Al2PtRhLa (100) (P4/nmm), thickness t = 6.5 Å by r2SCAN (remark: doubtful) -> electronic density of states near the Fermi level (within about 0.2 eV) 0.721 states/eV per atom
Al5Ni4Ru (101) (P4/mmm), thickness t = 11.4 Å by r2SCAN -> surface energy per unit area 2.57 J/m²
In3SbS6 (P2_1/m), point defect Hf(Sb), substituted fraction x = 1/4 by r2SCAN+rVV10 -> substitutional energy -3.14 eV
GeS2 (100) (Fdd2), thickness t = 6.4 Å by N12-SX -> computed bandgap energy 2.21 eV; vs expt.: bulk GeS2 (amorphous): optical gap = 3.15 eV